Computed values

| Compound | Symmetry | Theory | Result |
|---|---|---|---|
| SnGe2O6 | Ibam | HSE06 hybrid DFT | theoretical smallest direct band-gap energy Eg,dir 4.67 eV; theoretical band gap with SOC 4.60 eV |
| AlSiCN | Pmn21 | HSE06 hybrid DFT | theoretical smallest direct band-gap energy Eg,dir 4.79 eV |